Crystal & Symmetry & Functional & Remark & Formation energy referenced to the P2/m phases of LuScTl2Se4 and InScTl2Se4 [meV per atom] \\
\hline
Tl4Sc2InLuSe8 & C2/m, No. 12 & HSE06 & doubtful: it includes the strain energy of another functional's geometry & 5.633 \\